Crystal	Space group	Case	Functional	Remark	Result	expt.
MgZn2O3	P3m1	-1% biaxial strain in the (0001) plane	DFT-PBEsol	-	cell length a 3.220 Å; unit-cell edge length c 15.64 Å; density 4.803 g/cm^3; average nearest-neighbor distance 1.963 Å; minimum distance from Zn to its nearest neighbors 1.965 Å; longest Zn bond length in the first coordination shell 1.976 Å	-
ScYO₃	P3m1	-	DFT-PBE	-	density 4.794 g/cm^3; average nearest-neighbor distance 2.172 Å; cell length a 3.543 Å; unit-cell edge length c 5.795 Å; ⟨dNN⟩ (Y site, 6-fold coordination) 2.312 Å	ScYO3 (perovskite, Pnma): density 4.931 g/cm³ (from unit-cell volume)
Mn₅Si₃	P6₃/mcm	under biaxial strain of +3% in the (0001) plane	DFT-PBE	-	electronic density of states near the Fermi level (within about 0.4 eV) 1.170 states/eV per atom; strain energy Es 30.02 meV/atom; average in-plane stress (tensile positive) 13.74 GPa	-
In₂Te₅	I4/m	uniaxial strain ε = +2.25% along [001]	PBEsol0	-	calculated bandgap energy 1.8 eV	-
CuZn5O6	P31m	-	MACE-MPA-0 (machine-learned potential)	-	bulk modulus 126 GPa	-
Ru2GeSi	P21	-2.25% uniaxial strain along [010]	DFT-PBE	-	average volume per atom 14 Å³ per atom	-
CdCrMnO4	C2/c	+1.8% shear strain between [100] and [010]	DFT-PBEsol	-	maximum spin magnetic moment on a single atom 3.542 μ_B; strain energy Es 0.705 meV/atom; shearing stress (τ) 1.098 GPa	-
AlInCu₂O₄	P6̄m2	-	PBE+D3	doubtful: the differences between the cells may be largely numerical noise or rounding	hole effective mass (harmonic mean over directions) 2.027 m0	-
Sn₂GeSiO₈	C2/m	-	WC	doubtful: it includes the strain energy of another functional's geometry	enthalpy of formation -1.9 eV/atom	-
Os2B3C	Pmn21	at 8 GPa	DFT-PBE	-	average volume per atom 9 Å³ per atom	-
AgCuIn	P3m1	-	r2SCAN+rVV10	-	electronic density of states near the Fermi level (within about 0.2 eV) 0.299 states/eV per atom	-
TiSSe	-	two-dimensional (2D) nanosheet	SevenNet-0 (machine-learned potential)	-	lowest optical phonon frequency at Γ (imaginary shown as negative) 109.0 cm⁻¹	-
NbTaLi₂O₆	R3	-	DFT-PBEsol	doubtful	electron effective mass m* 1.22 m0	-
Al₄Ga₂AsPSb₄	P3m1	-	DFT-PBE	-	average volume per atom 27 Å³ per atom	-
Ti₂CaBaO₆	Amm2	-	DFT-r2SCAN	-	hole effective mass (harmonic mean over directions) 1.242 m0	-
PbSnI6	R3	-	GW (G₀W₀@PBE)	-	calculated bandgap energy 1.7 eV	-